Computed values

Au2Cu2SnBi (I4mm, no. 107), zinc on the gold site (next to 1 Au, 4 Bi, 4 Cu and 1 Sn), on 1 of 10 sublattice sites by r2SCAN => ΔE_sub 0.2 eV
VIr2 (I4_1/amd, no. 141), (1 0 1) facet, 3.7-Å-thick slab by LDA => work function 4.6 eV